Computed values

| formula | symmetry | method | ΔE_mix vs. Cm Ga₄AlAs₂Sb₃ and Cm In₄AlAs₂Sb₃ [meV atom⁻¹] |
|---|---|---|---|
| AlGa₂In₂As₂Sb₃ | No. 8 | GAM | 5.052 |